freestanding (010)-oriented HfO2 thin film 4 cation layers thick, cut from the ferroelectric orthorhombic Pca2_1 phase, polar axis c, with 2 × (O replaced by 2 F) on each face per 26 Å² cell by r2SCAN+rVV10 (remark: not checked against measurements; it may have no barrier to the lower form; only metastable) → magnitude of the cation off-centring relative to the anions, perpendicular to the surface, at the centre of the film 0.026 Å